Simulation summary

| Formula | Symmetry | Case | Theory | Calculated VBM–CBM gap [eV] |
|---|---|---|---|---|
| MnNa2F6 | Fm-3m | - | PBE0 | 6.29 |
| thortveitite-type Mg2P2O7 | - | +1.6% equibiaxial strain in (001) | PBE0@PBE | 8.04 |
| AlAuTeSe | Pmm2 | - | optB88-vdW | 0.00 |
| InAu3S2 | Pmma | - | PBEsol | 0.00 |